Simulation summary

| Crystal | Space group | Case | Functional | Remark | Result |
|---|---|---|---|---|---|
| Ge–Si oxidation by HO₂⁻(aq) in SiGe modeled as the Ge(GeH₃)(SiH₃)(OH)-SiH₃ cluster | - | 3 more waters included explicitly, 1 mol dm⁻³ etchant, oxidation proceeds stepwise | ωB97M-V/C-PCM//B3LYP-D4 | this method missed its lab check; ωB97M-V's barriers for Ge and SiGe are far above those from measured etch rates | log10 of the per-bond transition state theory rate in s⁻¹ at 25 °C in 1 M etchant 4.3 |
| bare Ir(111) | - | band of the Hf-N stretch of N bonded to two C, Hf and Ir (mixed with the skeletal bend at N bonded to two C, Hf and Ir; one mode per cell) at the reacting site after the step Hf(NMe2)4 → Hf(NMe2)3* + NMe2*, 1.0 nm² cell | r2SCAN+rVV10 | such values missed their lab check in r2SCAN+rVV10; the product may have lower forms | vibrational frequency in the harmonic approximation 528 cm⁻¹; harmonic frequency ω of the deuterated analog (D for H) 466 cm⁻¹ |
| aqueous cleavage of the Si-Si bond of SiF3-SiH2BH3⁻ (a cluster model of boron-doped silicon) by F⁻ | - | 3 additional explicit water molecules, 1 M etchant, associative mechanism | r2SCAN-D4/SMD//B3LYP-D4 | this method missed its lab check; continuum solvation is poor at so high a charge | ΔG of the reactant complex vs. separated reactants (25 °C) 36.1 kJ mol⁻¹; ΔGIM relative to the sum of the isolated reactants (adduct intermediate, T = 25 °C) 12.8 kJ mol⁻¹; Gibbs energy of the second transition state relative to the separated reactants (Si-O forms, Si-Si breaks and H transfer, 25 °C) 107.7 kJ/mol; G(product complex) − G(separated reactants) at 25 °C -108.1 kJ mol⁻¹ |
| indium substituting for hafnium near the interface of amorphous HfO₂ on amorphous InGaZnO₄ | - | a-HfO₂ side, 0.4 Å from interface 1, site with 6 O nearest neighbors | r2SCAN | one site in one model; a metastable level in HSE06; includes a wider rearrangement of the stack; involves a charge at which the stack's own anions bond to each other; not converged with the cell's size; the same calculation in HSE06 missed its lab check | (+1/0) charge transition level above the a-InGaZnO₄ VBM 0.83 eV |
| polar orthorhombic (Pca21) HfO₂ with Ba on 6.25% of the cation sites and Nb on 12.5% of the cation sites | - | no applied stress, one SQS realization with cell contents Hf₂₆Nb₄Ba₂O₆₄ | r2SCAN+rVV10 | not checked against measurements | Hill-averaged bulk modulus 191 GPa; VRH shear modulus 100 GPa |
| hydroxyl-covered m-HfO₂(1̄11) with terminal OH at 2.3/nm², bridging OH at 2.3/nm² and H₂O at 2.3/nm² | - | surface Hf atom (bonded to 6 O, and to Cl of the adsorbate; 2.0 Å below the adsorbate-free surface's top heavy atom) beside intact adsorbed HfCl4, adsorption density 0.76 nm⁻² | HSE06 ΔSCF on r2SCAN+rVV10 geometries | its lab check passed, but had no case like this; a bond of the surface opens; less sure for a transition metal in a compound | XPS chemical shift of Hf 4f7/2 from the substrate component 0.38 eV |
| zinc-blende boron monophosphide | F4̄3m | Ag at an interstitial site (Agᵢ), dopant-favourable growth limit, μ_Ag − μ_Ag(elemental) = 0 eV | r2SCAN with HSE06 band edges + a hydrogenic model with r2SCAN's band mass | a lower state may be missing; not checked against measurements | defect formation energy of the 0 charge state for EF at the valence band edge 8.95 eV |
| gallium mononitride | - | Ga-site Fe neighboring Ga-site Ge (FeGa–GeGa), charge +1, spin 5/2, about Cs symmetry, nucleus: N with 3 Ga at 1.94 to 1.95 Å and 1 Fe at 1.95 Å, 1.95 Å from the atom with the most spin, mean of 2 alike | DD-PBE0 on HSE06 geometries | - | isotropic part of the nitrogen-14 hyperfine tensor 4.69 MHz; ¹⁴N anisotropic hyperfine constant b (A∥ = a + 2b) 1.04 MHz; quadrupolar coupling constant CQ for nitrogen-14 -0.75 MHz; ∫(ρ↑ − ρ↓) dV over the atom's Voronoi cell 0.183 electrons |